Calculated properties

When rosiaite-type PbSb<sub>2</sub>O<sub>6</sub> is calculated with r²SCAN, the harmonic mean of the directional hole effective masses is 0.679 m0.

We ran rVV10 on 2H-VTe<sub>2</sub> and found that its bulk modulus is 35 GPa.

We ran HSE on La<sub>2</sub>TiZnSb<sub>2</sub>O<sub>2</sub> in P-4m2 and found that its elastic stiffness constant C<sub>33</sub> is 85.80 GPa, its elastic stiffness constant C<sub>44</sub> is 33.42 GPa, its VRH Poisson's ratio is 0.280, its longitudinal acoustic velocity (polycrystalline average) is 4.356 km/s, its polycrystalline transverse sound velocity is 2.408 km/s and its Debye temperature Θ<sub>D</sub> from the average sound velocity is 287.7 K.

We ran GGA-PBEsol on MgZn7S7Se in P3m1 and found that its ΔE<sub>f</sub> is -0.85 eV per atom.

We ran optB88-vdW on AuAlTiSe<sub>4</sub> in I-4 and found that its calculated smallest direct gap is 1.106 eV.

When ZrW2TiC4 in C2/m (+0.8% biaxial strain in the (001) plane) is calculated with r²SCAN, the DOS near E<sub>F</sub> (about ±0.2 eV) is 0.313 states/eV per atom, the strain-induced change in total energy is 2.785 meV atom⁻¹ and the average in-plane normal stress (+ tensile, − compressive) is 5.067 GPa.

When Fe7Co2 in P-3m1 is calculated with DFT-LDA, the DOS near E<sub>F</sub> (about ±0.2 eV) is 0.888 states/eV per atom, the spin polarization ratio near the Fermi energy is 15.35 % and the largest local magnetic moment (spin contribution) is 2.441 μB.

We ran GGA-PBEsol on Ba<sub>2</sub>SbAsO<sub>6</sub> in Cm and found that its m<sub>e</sub>* is 0.27 m0.

We ran r²SCAN+SOC on HfFe<sub>2</sub> in Fd-3m (parallel spin configuration) and found that its magnetic moment is 1.16 Bohr magnetons per atom. When HfFe2 (MgCu2 type, Fd-3m) is measured, the saturation moment per atom is 0.973 μB.

We ran DFT-LDA on Fe<sub>2</sub>AuPdNi<sub>4</sub> in P4/mmm and found that its atomic volume is 11.7 Å^3/atom.

We ran r²SCAN+rVV10 on MgZnSn<sub>2</sub>Sb<sub>4</sub> in I-4 and found that its atomic volume is 32.6 Å^3/atom.

We ran r²SCAN on NbIrGa5 in P4/mmm (at 15 GPa) and found that its atomic volume is 15.0 Å^3/atom.

When WMo2S2Te4 in P3m1 (+2% uniaxial strain along [11-20]) is calculated with r²SCAN+D3(BJ), the atomic volume is 23.6 Å^3/atom.

We ran DFT-LDA on Sb<sub>4</sub>S<sub>3</sub> in R-3m (-1.5% biaxial strain parallel to (0001)) and found that its DOS near E<sub>F</sub> (about ±0.4 eV) is 0.119 states/eV per atom.

We ran MS0 on AgSbO<sub>2</sub> in R-3m and found that its atomic volume is 15.5 Å^3/atom.

We ran DFT-LDA on FeNi<sub>7</sub> in P-6m2 and found that its ΔE<sub>f</sub> is -0.01 eV per atom.

We ran GGA-PBEsol on InMnGe in P4/nmm and found that its calculated band-gap energy is 0.00 eV.

When MgGa<sub>2</sub>HfO<sub>6</sub> in R3 is calculated with SevenNet-0 (machine-learned potential) (remark: without LO-TO splitting), the maximum zone-center phonon frequency (no LO-TO splitting) is 658 cm⁻¹.

We ran r²SCAN on C15b Laves phase MgCu<sub>4</sub>Sn (uniaxial ε_[001] = -2.25%, ε<sub>⊥</sub> = 0) and found that its ⟨d<sub>NN</sub>⟩ is 2.572 angstrom, its shortest Cu–neighbor distance in the first coordination shell is 2.436 angstrom and its d<sub>max</sub> from Cu to its first coordination shell is 2.486 angstrom.

We ran r²SCAN+D4 on CH<sub>3</sub>N<sub>3</sub>O<sub>2</sub>Se in P-1 (at 2 GPa) and found that its atomic volume is 10.6 Å^3/atom.

We ran PET-OMat-S (machine-learned potential) on Ag<sub>2</sub>HgSnSTe<sub>3</sub> in Cm and found that its bulk modulus is 35 GPa.

We ran r²SCAN on Cs2YbBrCl3 in Cmmm (remark: doubtful) and found that its harmonic mean of the directional hole effective masses is 3.142 m0.

We ran rSCAN on La<sub>2</sub>Cu<sub>2</sub>Au<sub>3</sub> in C2/m (at 1 GPa) and found that its DOS near E<sub>F</sub> (about ±0.2 eV) is 0.552 states/eV per atom.

When LiSbO2 in P4/nmm is calculated with GGA-PBEsol, the ρ is 5.126 g/cm^3, the ⟨d<sub>NN</sub>⟩ is 2.025 angstrom, the a is 3.328 angstrom, the c lattice constant is 9.399 angstrom and the average distance from the Sb site to its first coordination shell is 1.932 angstrom.

When SrPt4Sn in F-43m (on the lattice of SrAu4Sn) is calculated with r²SCAN, the DOS near E<sub>F</sub> (about ±0.2 eV) is 0.589 states/eV per atom.

When Rb5AgO2S in P4/mmm is calculated with r²SCAN, the atomic volume is 31.8 Å^3/atom.

When RhCu<sub>7</sub> in Fm-3m (-2% biaxial strain parallel to (001)) is calculated with r²SCAN+rVV10, the DOS near E<sub>F</sub> (about ±0.2 eV) is 0.416 states/eV per atom, the strain-induced change in total energy is 4.957 meV atom⁻¹ and the average in-plane normal stress (+ tensile, − compressive) is -3.653 GPa.

When CaP<sub>2</sub>O<sub>4</sub> in I4/mmm is calculated with SevenNet-0 (machine-learned potential), the atomic volume is 13.1 Å^3/atom.

When MgHg2Zn2Te5 in R3m (R3m order with 36% unlike pairs) is calculated with r²SCAN, the m<sub>e</sub>* is 0.06 m0.

We ran r²SCAN on Cd4SeS3 in Cmmm and found that its ρ is 6.171 g/cm^3, its ⟨d<sub>NN</sub>⟩ is 2.743 angstrom, its a is 7.806 angstrom, its lattice constant b is 11.04 angstrom, its c lattice constant is 3.903 angstrom and its average Cd-site bond length (6 nearest neighbors) is 2.760 angstrom.

When BaCu<sub>4</sub>Se<sub>3</sub> in Cmcm (+1.5% biaxial strain parallel to (100)) is calculated with r²SCAN, the strain-induced change in total energy is 2.489 meV atom⁻¹, the average in-plane normal stress (+ tensile, − compressive) is 1.351 GPa and the DOS near E<sub>F</sub> (about ±0.4 eV) is 0.059 states/eV per atom.

When CrSCl in P3m1 is calculated with DFT-LDA, the atomic volume is 18.0 Å^3/atom.